{"formula": "Ir(111)-(2×2) with 0.25 ML of O in fcc sites", "case": "C atom (in CO; bonded to O, and to O and Ir of the surface) of reacted dicobalt hexacarbonyl tert-butylacetylene (split into C10H10Co2O4 (on Ir), CO (on Ir and O) and CO2 (with O from the slab, with no bond to the surface)), adsorbed at an areal density of 0.98/nm²", "xc": "RPBE ΔSCF on r2SCAN+rVV10 geometries", "remark": "not checked against measurements; other products may be lower", "core-level C 1s binding-energy shift (relative to C bonded to O and Co in gaseous CCTBA, a mean over 6 such atoms, after adding the adsorbate-free surface's work function) [eV]": -1.32}